Si(110) surface capped with one H per outermost atom and then modified by adding HF at an areal density of 0.8 nm⁻², recoil ejection of F from the surface, T = 0 K, cell area A = 1.25 nm², outward recoil ⊥ surface, outermost F bound to 1 surface Si by DFT-r2SCAN (remark: Bader's method divides the host's own bonds unreliably) => mean Bader charge on the bonded Si neighbors before the kick 1.35 e